* ML GaTe supported on TiN(100): r²SCAN+rVV10 with HSE06 band edges (remark: this method failed a lab check: a barrier's change between two contacts, against spectra) n-type barrier height 0.22 eV, p-type barrier height 1.903 eV